Computed values

r²SCAN+U gives CsV₃F₉ (P6/mmm) an absorption cross section per particle volume (C_abs/V) for a small sphere immersed in water, 400 to 700 nm of 0.11 μm²/μm³ and an absorption cross section per particle volume (C_abs/V) for a small sphere immersed in water, 700 to 1350 nm of 2.5 μm²/μm³.